Simulation summary

compound, symmetry, case, functional, remark, result
AlB2-type TaB2, -, "-3.6% [11-20] uniaxial strain, lateral dimensions fixed", DFT (PBEsol), -, mean nearest-neighbour (NN) spacing 1.952 Å; minimum first-shell distance around Ta 2.388 Å; longest Ta bond length in the first coordination shell 2.424 Å
CaCdO2, P4/mmm, -, DFT (PBE), -, "energy of mixing ΔE_mix (reference states: CdO and CaO, both in space group Fm-3m) -18.13 meV/atom"
alpha-AlF3, R-3c, +1.5% biaxial strain in the (0001) plane, DFT (PBEsol), without LO-TO splitting, highest optical phonon frequency at Γ 698 cm-1
CrB-type CaSi, "Cmcm, #63", -, DFT (PBEsol), -, λ_e-ph 0.257; 300 K electron mean free path 8.545 nm